DFT results

Q: What does PBEsol+DMFT at 600 K give for LiLa₄NiO₈ (Cmmm, #65)?
A: The relative spectral weight of the magnetic ions at the poorer edge of that gap is 45 %.

Q: What does PBEsol+DMFT at 600 K give for Ti₃VO₈ (Cmmm, #65) (double counting: following, kelvin: 600)?
A: The relative spectral weight of the magnetic ions at the poorer edge of that gap is 69 %.

Q: What does PBEsol+DMFT at 600 K give for Li₉Fe₅O₁₄ (P1̄, #2) (double counting: following, kelvin: 600)?
A: The relative spectral weight of the magnetic ions at the poorer edge of that gap is 18 %.

Task: estimate the PBEsol+DMFT at 600 K result for NaAgMnI₄ (I4̄, #82).
Answer: relative spectral weight of the magnetic ions at the poorer edge of that gap 6 %

Q: What does PBEsol+DMFT at 600 K give for Sr₂MnRuO₆ (I4/m, #87) (double counting: following, kelvin: 600)?
A: The relative spectral weight of the magnetic ions at the poorer edge of that gap is 12 %.

Q: What does PBEsol+DMFT at 600 K give for Ba2MnO4F2·H2O (P-421m) (double counting: following, kelvin: 600)?
A: The relative spectral weight of the magnetic ions at the poorer edge of that gap is 0.0 %.

Q: What does PBEsol+DMFT at 600 K give for Y₂CuO₄ (Cmce, #64) (double counting: following, kelvin: 600)?
A: The relative spectral weight of the magnetic ions at the poorer edge of that gap is 64 %.

Q: What does PBEsol+DMFT at 600 K give for SrPb₂NiO₆ (R3, #146) (double counting: following, kelvin: 600)?
A: The relative spectral weight of the magnetic ions at the poorer edge of that gap is 1 %.

Task: estimate the PBEsol+DMFT at 600 K result for Sr₂Mn₂ZnP₂O₂ (I4/mmm, #139) (double counting: following, kelvin: 600).
Answer: relative spectral weight of the magnetic ions at the poorer edge of that gap 35 %

Q: What does PBEsol+DMFT at 600 K give for CrMoO₄ (Cmmm, #65)?
A: The relative spectral weight of the magnetic ions at the poorer edge of that gap is 0.0 %.

Q: What does PBEsol+DMFT at 600 K give for Na3MgMnO5 (Cm) (double counting: following, kelvin: 600)?
A: The relative spectral weight of the magnetic ions at the poorer edge of that gap is 0.0 %.

Task: estimate the PBEsol+DMFT at 600 K result for Cd₂FeO₄ (P2₁/c, #14) (double counting: following, kelvin: 600).
Answer: relative spectral weight of the magnetic ions at the poorer edge of that gap 42 %

Task: estimate the PBEsol+DMFT at 600 K result for Na₂NiScO₄ (P1̄, #2) (double counting: following, kelvin: 600).
Answer: relative spectral weight of the magnetic ions at the poorer edge of that gap 43 %

Q: What does PBEsol+DMFT at 600 K give for BaNd₂NiO₅ (Immm, #71) (remark: 4f levels left out)?
A: The relative spectral weight of the magnetic ions at the poorer edge of that gap is 0.0 %.

Task: estimate the PBEsol+DMFT at 600 K result for Cs₂CrO₃ (Cmcm, #63) (double counting: following, kelvin: 600).
Answer: relative spectral weight of the magnetic ions at the poorer edge of that gap 66 %

Task: estimate the PBEsol+DMFT at 600 K result for Mg2FeO4 (C2/m) (double counting: following, kelvin: 600).
Answer: relative spectral weight of the magnetic ions at the poorer edge of that gap 43 %

Task: estimate the PBEsol+DMFT at 600 K result for yttrium chromate(V) (I4₁/amd, #141) (double counting: following, kelvin: 600).
Answer: relative spectral weight of the magnetic ions at the poorer edge of that gap 0.0 %

Q: What does PBEsol+DMFT at 600 K give for MnRuBr₅ (C2/m, #12) (double counting: following, kelvin: 600)?
A: The relative spectral weight of the magnetic ions at the poorer edge of that gap is 76 %.

Task: estimate the PBEsol+DMFT at 600 K result for Li2CoSnO4 (P2/m).
Answer: relative spectral weight of the magnetic ions at the poorer edge of that gap 15 %

Q: What does PBEsol+DMFT at 600 K give for Rb₂MnCl₅ (P4/nmm, #129) (double counting: following, kelvin: 600)?
A: The relative spectral weight of the magnetic ions at the poorer edge of that gap is 43 %.

Q: What does PBEsol+DMFT at 600 K give for CsCoTaTe4 (I-4) (double counting: following, kelvin: 600)?
A: The relative spectral weight of the magnetic ions at the poorer edge of that gap is 34 %.

Task: estimate the PBEsol+DMFT at 600 K result for CrPS₃ (C2/m, #12) (double counting: following, kelvin: 600).
Answer: relative spectral weight of the magnetic ions at the poorer edge of that gap 55 %

Task: estimate the PBEsol+DMFT at 600 K result for Ba₂CoRuO₆ (I4/mmm, #139) (double counting: following, kelvin: 600).
Answer: relative spectral weight of the magnetic ions at the poorer edge of that gap 38 %

Q: What does PBEsol+DMFT at 600 K give for Sr₄Fe₃HfO₁₂ (R3̄, #148) (double counting: following, kelvin: 600)?
A: The relative spectral weight of the magnetic ions at the poorer edge of that gap is 44 %.